DFT results

Compound; Symmetry; Case; Theory; Remark; Result
rhombohedral Sr3Si9B36C; R3m, rhombohedral; -; r2SCAN, for one domain at 0 K; -; absolute c-axis piezoelectric strain coefficient d33 0.0 pC/N
rhombohedral SrGa2P2; R-3m, rhombohedral; -; r2SCAN+rVV10; -; cell volume per atom 22.1 A^3/atom
tetragonal Sc4Ir2Pd; I4/mmm, tetragonal; -; r2SCAN, at 300 K with vibrations; -; mean atomic volume at T = 300 K (r²SCAN, lattice vibrations included) 18.70 A^3/atom
tetragonal Ba3SiO5; I4/mcm, tetragonal; gap: HSE06, wavelength: 589, thickness: 500; r2SCAN meta-GGA; -; calculated Kane energy EP of the lowest direct interband transition 0.00 eV
Nb5Al; Cmmm; (100) surface; r2SCAN meta-GGA; -; surface formation energy 2.25 J/m2
orthorhombic LuAlO3; Pnma, orthorhombic; -; r2SCAN+rVV10; -; "highest Γ-point phonon frequency without LO–TO splitting 735 cm-1; frequency of the most intense Raman mode in the 700–1400 cm⁻¹ range 704 cm-1; Raman scattering efficiency of the strongest peak in the 700–1400 cm⁻¹ range 0.137 10⁻⁹ per cm and steradian; peak area of the strongest Raman mode in the 700–1400 cm⁻¹ region normalized to the area of the entire spectrum 0.00 %; total Raman scattering efficiency in the 700–1400 cm⁻¹ range (excluding LO modes) 0.2 10⁻⁹ per cm and steradian"
trigonal BaZnO2; P3121, trigonal; -; Boltzmann equation in r2SCAN; -; "fraction of the phonon thermal conductivity carried by interband tunneling at 300 K (r2SCAN BTE) 9.33 %; max-to-min anisotropy ratio of the phonon thermal conductivity at 300 K from r²SCAN BTE calculations 1.15; minimum principal component of κph(300 K) from the BTE at the r²SCAN level 2.74 W/m-K; mean fractional phonon linewidth at T = 300 K from r²SCAN Boltzmann transport calculations 3.16 %; κl,avg (300 K, phonon BTE, r2SCAN) 2.88 W/m-K"
NiAs-type ScTe; -; -; r2SCAN, Reuss's bound at 300 K; -; BR (300 K, r2SCAN) 61.4 GPa
orthorhombic SrBiO2I; Cmcm, orthorhombic; -; Boltzmann equation in r2SCAN+rVV10; -; "fraction of the phonon thermal conductivity carried by interband tunneling at 300 K (r2SCAN BTE) 2.97 %; max-to-min anisotropy ratio of the phonon thermal conductivity at 300 K from r²SCAN BTE calculations 4.40; minimum principal component of κph(300 K) from the BTE at the r²SCAN level 1.39 W/m-K; mean fractional phonon linewidth at T = 300 K from r²SCAN Boltzmann transport calculations 1.87 %; κl,avg (300 K, phonon BTE, r2SCAN) 3.85 W/m-K"
monoclinic CuV(PO4)2; P21/m, monoclinic; -; r2SCAN+U; with a line 84% as strong at 1016 cm⁻¹; position of the strongest infrared absorption line 839 cm-1
tetragonal Tl2CdSnTe4; I-42m, tetragonal; -; r2SCAN+rVV10; -; r2SCAN Boltzmann-transport lattice thermal conductivity κl along the best-conducting direction at 300 K 0.59 W/m-K
KVO2(SO4)·H2O; P21/c; (011) surface; r2SCAN meta-GGA; -; surface formation energy 0.32 J/m2
monoclinic Pd8InTe2; C2/m, monoclinic; -; r2SCAN meta-GGA; -; cell volume per atom 17.1 A^3/atom
trigonal LaMgNi2Ge2; P-3m1, trigonal; -; r2SCAN meta-GGA; -; phonon-limited resistivity along the most conductive direction at 300 K 38.64 micro-ohm cm
monoclinic AlCrW2O8; Cm, monoclinic; temperature: 300; HSE06 hybrid DFT; -; "proportion of heat-carrying phonon scattering due to 4-phonon interactions at 300 K (Peierls-Boltzmann equation, HSE06 hybrid functional) 2.2 %; phonon MFP at 50% of cumulative κL at 300 K from the HSE06 Boltzmann transport equation 78.9 nm"
rhombohedral Ni3(O2)4; R-3, rhombohedral; -; r2SCAN meta-GGA; -; magnetic moment 0.11 Bohr magnetons per atom